ordered Hf0.5Zr0.5NI0.5Br0.5 (001) surface (P21/m, no. 11) by DFT (r2SCAN) -> surface energy 0.0 J m⁻²
AlPd6Ta (10-10) surface (P63/mmc, no. 194) by DFT (r2SCAN) -> surface energy 1.9 J m⁻²
CdCuTe3Zn (201) surface (C2/m, no. 12) by r2SCAN+rVV10 -> surface energy 0.3 J m⁻²
spinel CdS4Sc2 (111) surface by DFT (r2SCAN) -> surface energy 0.8 J m⁻²